PBEsol gives SrZrTeO₆ [P312] (at 3 GPa) a volume of 14.3 Å³/atom.

r²SCAN predicts that V₃GaC [Cmcm] has a calculated band gap of 0.00 eV.

HSE06 predicts that CaP₄ [P2₁/c] has a formation energy of -0.56 eV/atom.

optB86b-vdW predicts that MnTe [I4̄m2] has a magnetic moment of 0.00 μB/atom.

HSE06 gives Zr4RhPdP2 [Pm] a calculated band gap of 0.00 eV.

HISS+SOC gives Y₃Sc₃B₂N₈ [R3m] a volume of 10.8 Å³/atom.

r²SCAN predicts that TaNbRu₂Cu₄ [Pmm2] (-2% strain applied along the [001] axis) has a volume of 13.6 Å³/atom.

PBEsol predicts that RbTlZn₂Sb₂ [P3̄m1] has a volume of 30.3 Å³/atom.

evGW0@r²SCAN gives Y6ScInN8 [P2/m] (-0.8% uniaxial strain along [100]) a calculated band gap of 1.09 eV.

HSE06+D3(BJ) gives SNF [P4̄2₁c] a calculated smallest direct gap of 5.022 eV and a median energy of the optical transitions of 10.80 eV.

r²SCAN+rVV10 gives TiMoWO9 [P4mm] (remark: doubtful: it includes the strain energy of another functional's geometry) a formation energy of -2.06 eV/atom.

SCAN predicts that BaScIn₂O₆ [R3̄] (remark: doubtful: it includes the strain energy of another functional's geometry) has a formation energy of -2.28 eV/atom.